Q: What does PBE+D3(BJ) give for ZrSn4S10 (P-3m1)?
A: The formation enthalpy is -0.8 eV/atom.

Q: What does PBE give for Lu3V3C5 (P6_3/mmc)?
A: The formation enthalpy is -0.3 eV/atom.

In experiments on TiAl3 (I4/mmm), the formation enthalpy is -146.4 kJ/mol (DO22, 298 K).
Task: estimate the r²SCAN result for D022 titanium trialuminide (I4/mmm).
Answer: formation enthalpy -0.4 eV/atom

Task: estimate the PBE result for ordered In0.5Ga0.5Se (P4/mmm).
Answer: formation enthalpy -0.4 eV/atom

Task: estimate the LDA result for FeCoNi (I4mm) (remark: doubtful: it includes the strain energy of another functional's geometry).
Answer: formation enthalpy 0.1 eV/atom

Q: What does PBE give for NiAs-type CuSn (P6_3/mmc)?
A: The formation enthalpy is 0.0 eV/atom.

Q: What does PBE give for ErMn2In2Al8 (Cmcm)?
A: The formation enthalpy is -0.1 eV/atom.

Task: estimate the MACE-MPA-0 (machine-learned potential) result for Al2AsSb (P-4m2).
Answer: formation enthalpy -0.3 eV/atom

Q: What does MACE-MPA-0 (machine-learned potential) give for CrPI (P-6m2) (remark: doubtful: it includes the strain energy of another functional's geometry)?
A: The formation enthalpy is -0.1 eV/atom.

Task: estimate the PBEsol+D3(BJ) result for InGaNSb (Pmm2).
Answer: formation enthalpy 0.1 eV/atom

Task: estimate the r²SCAN result for a 2D sheet of ZrSSe.
Answer: formation enthalpy -1.7 eV/atom

Q: What does r²SCAN give for Mn2CoNi (P4/mmm) (remark: doubtful: it includes the strain energy of another functional's geometry)?
A: The formation enthalpy is -0.3 eV/atom.

Task: estimate the PBE result for Li4SrS2Br2 (P4/mmm).
Answer: formation enthalpy -1.5 eV/atom

Q: What does SevenNet-l3i5 (machine-learned potential) give for Ba2ZrTiO6 (P4/mmm)?
A: The formation enthalpy is -3.1 eV/atom.

Task: estimate the PBE+U result for KTlCoO2 (C2/c).
Answer: formation enthalpy -1.2 eV/atom

Task: estimate the PBEsol result for Hf2ZrTiS8 (I-4).
Answer: formation enthalpy -1.3 eV/atom